Computed values

compound; system; method; remark; Fermi level, counted upwards from the conduction band minimum, at which the ion takes two electrons and parts into a neutral O vacancy and a distant ion (charge +1) [eV]
chlorine substituting for oxygen in amorphous indium gallium zinc oxide (In:Ga:Zn = 2:3:1); where the host O had one 1.83 Å bond to Ga and two bonds to In of 2.01 and 2.33 Å; DFT-HSE06; "a learned potential made the glass; not checked against measurements; one site in one model"; -0.36
amorphous InGaZnO₄ with one O atom replaced by Cl; threefold O site in the pristine host, with Ga at 1.82 Å, Zn at 2.01 Å and In at 2.11 Å; DFT-r2SCAN; "a learned potential made the glass; not checked against measurements; one site in one model"; 0.58
F on O's site in amorphous In-Ga-Zn oxide (In:Ga:Zn = 3:2:1); at an O site originally bonded to Ga at 1.91 Å, In at 2.17 Å, In at 2.21 Å, Zn at 2.24 Å; DD-PBE0; "a learned potential made the glass; not checked against measurements; one site in one model; includes a lasting rearrangement of the glass"; 0.48
Cl_O in amorphous Ga-Zn oxide (Ga:Zn = 1:1); O site originally coordinated by two Ga at 1.83 and 1.88 Å and one Zn at 1.99 Å; DFT-r2SCAN; "a learned potential made the glass; not checked against measurements; one site in one model; includes a lasting rearrangement of the glass"; 0.68
fluorine substituting for oxygen in amorphous indium gallium zinc oxide (In:Ga:Zn = 3:1:2); O site, first shell in the undefected cell: 2 Zn at 1.96, 2.05 Å + 2 In at 2.11, 2.31 Å; DFT-r2SCAN; "a learned potential made the glass; not checked against measurements; one site in one model"; 1.19
F_O in amorphous Ga-Zn oxide (Ga:Zn = 2:1); O site originally coordinated by two Ga at 1.84 and 1.88 Å and one Zn at 1.96 Å; DFT-HSE06; "a learned potential made the glass; not checked against measurements; one site in one model; includes a lasting rearrangement of the glass"; 0.33
amorphous Ga₂O₃ with one O atom replaced by F; site-averaged; HSE06 (relaxed in HSE06); "a learned potential made the glass; not checked against measurements"; -0.13
fluorine substituting for oxygen in amorphous indium gallium zinc oxide (In:Ga:Zn = 4:1:1); O site originally coordinated by three In atoms at 2.08, 2.12 and 2.13 Å; DFT-r2SCAN; "a learned potential made the glass; not checked against measurements; one site in one model; includes a lasting rearrangement of the glass"; 0.92
fluorine substituting for oxygen in amorphous indium gallium zinc oxide (In:Ga:Zn = 1:2:1); O site originally coordinated by two Ga at 1.85 and 1.86 Å and one In at 2.22 Å; DFT-HSE06; "a learned potential made the glass; not checked against measurements; one site in one model"; 0.70
amorphous In₂O₃ with one O atom replaced by Cl; O site originally coordinated by four In atoms at 2.05, 2.11, 2.20 and 2.23 Å; HISS; "a learned potential made the glass; not checked against measurements; one site in one model"; 0.35
fluorine substituting for oxygen in amorphous indium gallium zinc oxide (In:Ga:Zn = 2:1:3); O site, pre-defect nearest-neighbor distances 2.10 Å (In), 2.10 Å (In), 2.17 Å (Zn), 2.26 Å (In); HISS; "a learned potential made the glass; not checked against measurements; one site in one model"; 0.88
F_O in amorphous Ga-Zn oxide (Ga:Zn = 1:2); O site originally coordinated by Ga (1.87 Å) and three Zn (1.99, 2.20 and 2.21 Å); DFT-HSE06; "a learned potential made the glass; not checked against measurements; one site in one model"; 0.03